Calculated properties

At the DFT-PBE level, MnRuPt3Ni3 [P4mm, tetragonal] shows a volume of 13.5 Å³ per atom.

At the DFT-PBEsol level, NiCuAl3 [P3m1, trigonal] (applied [1-100]–[0001] shear of +3.6%) shows a calculated band gap of 0.00 eV.

At the DFT-PBE level, ilmenite-type LiTaO3 shows a calculated smallest direct gap of 4.499 eV. As measured, LiTaO3 (R3c) has a smallest direct gap of 4.9 eV (298 K).

At the DFT-r2SCAN level, Sr2RuTiO6 [P4/mmm, tetragonal] (under 8 GPa pressure) (remark: doubtful) shows a net magnetic moment of 0.20 μB per atom.

At the PBE+D3(BJ) level, HgCdTe2 [R3m] shows a density of 6.630 g/cm³, a mean distance to the nearest neighbour of 2.787 Å, a lattice constant a of 4.626 Å, a lattice constant c of 23.04 Å and a mean distance from the Hg site to its 4 nearest neighbours of 3.085 Å.

At the PBE+D3(BJ) level, As2Se3 [C2/m, monoclinic] (-2% (100) biaxial strain) shows a lowest optical phonon at the zone centre (negative if imaginary) of 57.02 cm⁻¹.

At the DFT-r2SCAN level, NbZr2CN2 [P3m1, trigonal] shows a formation energy of -1.49 eV per atom.

According to rev-vdW-DF2, ordered Mg0.5Zn0.5Br2 [P2/m, monoclinic] has a lattice constant a of 6.233 Å, a lattice constant b of 3.797 Å, a lattice constant c of 6.582 Å, a density of 4.363 g/cm³, a mean distance to the nearest neighbour of 2.649 Å and a β of the conventional cell of 90.10 °.